| formula | symmetry | system | method | work function [eV] |
|---|---|---|---|---|
| YHf | P4/nmm | (001) surface plane | r²SCAN+D4 | 3.23 |
| Cu$_3$GaS$_4$ | P222$_1$ | (120) surface plane | DFT (r2SCAN) | 5.82 |
| MnIn | P4/mmm | (201) surface | DFT (r2SCAN) | 4.07 |
| Ir3InB | Pm-3m | (310) surface | DFT (r2SCAN) | 5.01 |